Calculated properties

* gas-phase dissociation Te(OEt)2 → Te(OEt) + OEt: B2GP-PLYP-D3(BJ)//ωB97X-D3(BJ) (remark: not checked against measurements; a structure keeps a stray imaginary mode) dissociation energy at 0 K 2.38 eV
* reaction TiCl(OH)(g) → TiCl(g) + OH(g): CCSD(T)//ωB97X-D3(BJ) (remark: not checked against measurements) dissociation energy at 0 K 5.49 eV
* gas-phase dissociation SiMeCl3 → SiCl3 + CH3: r2SCAN-D4//ωB97X-D3(BJ) (remark: not checked against measurements) dissociation energy at 0 K 3.67 eV
* the gas-phase dissociation RuEt(CO)2 → RuEt(CO) + CO: CCSD(T)//ωB97X-D3(BJ) (remark: not checked against measurements) dissociation energy at 0 K 1.82 eV